Si-O bond breaking by F⁻(aq) in SiO₂ modeled as a SiF₃-OSiH₃ cluster (4 further explicit waters, etchant at 1 mol/L, associative path) was studied in DLPNO-CCSD(T)/CBS//B3LYP-D4 plus ωB97M-V/SMD solvation (remark: this method missed its lab check; the change with temperature is unreliable), where its log₁₀(k_TST/s⁻¹) per bond (80 °C, [etchant] = 1 M) equals 5.8.
Within r2SCAN-D4/SMD//B3LYP-D4, aqueous-phase Si–H hydrolysis by H2O in the Si(SiH₃)₃-H cluster model of Si (6 further explicit waters, in pure water, direct path with no adduct) (remark: this method missed its lab check; the change with temperature is unreliable) is found to have a decadic logarithm of the Eyring–Polanyi rate per bond in s⁻¹ at 80 °C in neat water of -7.5 and a decadic logarithm of the Eyring–Polanyi rate per bond in s⁻¹ at 160 °C in neat water of -5.3.
aqueous-phase oxidation of the Si-Si bond of SiF₃-Si(SiH₃)(GeH₃)₂ (SiGe cluster model) by PAA (3 further explicit waters, etchant at 1 mol/L, multistep oxidation) was studied in PBE0-D3(BJ)/SMD//B3LYP-D4 (remark: this method missed its lab check; the change with temperature is unreliable), where its log₁₀(k_TST/s⁻¹) per bond (80 °C, [etchant] = 1 M) equals 5.4.
the cleavage of the Si–Si bond in the Si cluster model SiH₂(SiH₃)-SiH₃ by aqueous F⁻ (6 further explicit waters, etchant at 1 mol/L, associative path) was studied in LC-ωPBE-D3(BJ)/SMD//B3LYP-D4 (remark: this method missed its lab check; the change with temperature is unreliable), where its log₁₀(k_TST/s⁻¹) per bond (80 °C, [etchant] = 1 M) equals -5.7.
the reaction of neutral HF with Si(OH)₃-CH₂F in water that breaks the Si-C bond (cluster model of an as-made or post-plasma low-k film) (3 further explicit waters, etchant at 1 mol/L, associative path) was studied in PBE0-D3(BJ)/SMD//B3LYP-D4 (remark: this method missed its lab check; the change with temperature is unreliable), where its log₁₀(k_TST/s⁻¹) per bond (80 °C, [etchant] = 1 M) equals -10.6.
Within LC-ωPBE-D3(BJ)/SMD//B3LYP-D4, the aqueous-phase reaction of OH⁻ and N(CH₃)₄⁺ with the silicon cluster model SiH(SiH₃)F-SiH₃ that breaks the Si–Si bond (3 further explicit waters, etchant at 1 mol/L, its parts already together, associative path) (remark: this method missed its lab check; the change with temperature is unreliable) is found to have a log10 of the Eyring rate constant per bond (s⁻¹) at 80 °C and 1 M preassociated etchant of 6.1.
Within r2SCAN-D4/SMD//B3LYP-D4, the aqueous cleavage of the Si-O bond of SiH(SiH3)2-OH (a cluster model of silicon) by acid hydrolysis with H3O⁺ (3 further explicit waters, etchant at 1 mol/L, associative path) (remark: this method missed its lab check; the change with temperature is unreliable; probably too high, as the hydronium must stay beside the bond) is found to have a log₁₀(k_TST/s⁻¹) per bond (80 °C, [etchant] = 1 M) of 3.1 and a log₁₀(k_TST/s⁻¹) per bond (160 °C, [etchant] = 1 M) of 3.3.
Within LC-ωPBE-D3(BJ)/SMD//B3LYP-D4, the aqueous oxidation of the Si-Ge bond of SiF3-Ge(GeH3)3 (a cluster model of SiGe) by H2O2 (3 further explicit waters, etchant at 1 mol/L, multistep oxidation) (remark: this method missed its lab check; the change with temperature is unreliable; ωB97M-V's barriers for Ge and SiGe are far above those from measured etch rates) is found to have a log₁₀(k_TST/s⁻¹) per bond (80 °C, [etchant] = 1 M) of -1.7.
Within r2SCAN-D4/SMD//B3LYP-D4, Si–N bond cleavage by H2O, aided by H₂PO₄⁻(aq), in the Si(NH₂)₃-N(SiH₃)₂ cluster model of silicon nitride (3 further explicit waters, etchant at 1 mol/L, associative path) (remark: this method missed its lab check; the change with temperature is unreliable; another of the molecules may react from a side branch more easily; a lower path may exist; ωB97M-V's Si-N barriers are far below those from measured etch rates) is found to have a log₁₀(k_TST/s⁻¹) per bond (80 °C, [etchant] = 1 M) of 4.7 and a log₁₀(k_TST/s⁻¹) per bond (160 °C, [etchant] = 1 M) of 4.4.
the aqueous cleavage of the Si-C bond of SiF3-C6H5 (a cluster model of a low-k film, as made or after a plasma) by HF (3 further explicit waters, etchant at 1 mol/L, associative path) was studied in r2SCAN-D4/SMD//B3LYP-D4 (remark: this method missed its lab check; the change with temperature is unreliable), where its log₁₀(k_TST/s⁻¹) per bond (80 °C, [etchant] = 1 M) equals -2.5.
Within PBE0-D3(BJ)/SMD//B3LYP-D4, the aqueous cleavage of the Si-N bond of Si(NH2)(OH)2-N(SiH3)2 (a cluster model of silicon nitride) by OH⁻ with N(CH3)4⁺ (3 further explicit waters, etchant at 1 mol/L, its parts already together, associative path) (remark: this method missed its lab check; the change with temperature is unreliable; ωB97M-V's Si-N barriers are far below those from measured etch rates) is found to have a log10 of the Eyring rate constant per bond (s⁻¹) at 80 °C and 1 M preassociated etchant of 3.0.
Within r2SCAN-D4/SMD//B3LYP-D4, Ta-O bond breaking by F⁻(aq) in Ta₂O₅ modeled as a TaO(OH)₂-OTaO(OH)₂ cluster (no further explicit waters, etchant at 1 mol/L, a path on which the metal first binds the new group) (remark: this method missed its lab check; the change with temperature is unreliable; the metal has fewer neighbors than in many solids, so may react far more easily than its film; the metal may hold too few waters; with so few waters the barrier may be far off; ωB97M-V's barriers on metals are below measured ones; forms with a further bridge, which can be much lower, were left out) is found to have a log₁₀(k_TST/s⁻¹) per bond (80 °C, [etchant] = 1 M) of 1.7.